Calculated properties

Q: What does PBE0-D3(BJ)//ωB97X-D3(BJ) give for an intermediate species in the formation of W(NH₂O)(OH)Cl₂ from WO₂Cl₂ and NH₃ by gas-phase addition (singlet, whose only reacting bonds are the old H-N and the new N-O) (remark: not checked against measurements; strong spin-orbit coupling is left out)?
A: The enthalpy at 298 K relative to the separated reactants is 368.6 kJ/mol.

Q: What does RPBE give for non-defect In-O bond near the interface of a-InGaZnO₄ covered by a-Al₂O₃ (2.0 Å into the amorphous InGaZnO4 from interface 1, total charge 0, reaction: among the atoms of In-O + HF, a step that breaks In-O, In-O, In-O, In-O, Zn-O, O-Al and O-H and forms In-O, In-O, In-F, In-O, O-Al, O-Al and O-H) (remark: one path at one site in one model; not checked against measurements)?
A: The reaction energy (final less initial state) is -0.29 eV.

Q: What does scalar-relativistic ωB97M-V give for an isolated neutral S–Ti atom pair (lowest electronic state found, classical scattering by the repulsive part of the potential, by centre-of-mass energy) (remark: not checked against measurements)?
A: The momentum-transfer cross section (at 100 eV) is 3.20 Å², the momentum-transfer cross section (at 300 eV) is 1.91 Å², the momentum-transfer cross section (at 1000 eV) is 0.886 Å² and the momentum-transfer cross section (at 3000 eV) is 0.391 Å².

Q: What does PBEsol (partly with r²SCAN force constants) + T-matrix and Boltzmann transport give for S on O's site in beta-Ga2O3 (C2/m) (threefold (two octahedral Ga neighbors) O site, neutral, 1e20 defects/cm³) (remark: the same calculation in r2SCAN missed its lab check; the longest shear waves are probably too slow)?
A: The mean phonon-defect scattering rate from the mass change alone (1 THz) is 0.0047 ns⁻¹.